DFT results

Calculations on one impact of a neutral 35 eV Ar atom on clean Si(100)-p(2×2) with buckled dimers (normally incident, aimed 1.79 Å from a top-layer Si atom and 0.84 Å from one 1.4 Å deep, substrate temperature 0 K, depths relative to the highest substrate atom, negative above it) with r²SCAN molecular dynamics (remark: one trajectory, not a mean) yield a distance from the projectile to its nearest atom (at 1 fs) of 3.77 Å, a distance from the projectile to its nearest atom (at 6 fs) of 3.21 Å, a distance from the projectile to its nearest atom (at 11 fs) of 2.70 Å, a distance from the projectile to its nearest atom (at 16.1 fs) of 2.29 Å, a distance from the projectile to its nearest atom (at 21.3 fs) of 2.04 Å and a distance from the projectile to its nearest atom (at 26.9 fs) of 1.82 Å.
With r²SCAN molecular dynamics, we obtain for one impact of a neutral 4 eV Xe atom on pristine platinum (111) surface (45° off-normal incidence, aimed along a line 1.84 Å from one top-layer Pt atom and 1.91 Å from another, substrate temperature 0 K, depths relative to the highest substrate atom, negative above it) (remark: one trajectory, not a mean) a distance from the projectile to its nearest atom (at 1.3 fs) of 4.47 Å, a distance from the projectile to its nearest atom (at 27.2 fs) of 4.03 Å, a distance from the projectile to its nearest atom (at 53.7 fs) of 3.64 Å, a distance from the projectile to its nearest atom (at 80.2 fs) of 3.18 Å, a distance from the projectile to its nearest atom (at 107.4 fs) of 2.69 Å and a distance from the projectile to its nearest atom (at 136.7 fs) of 2.38 Å.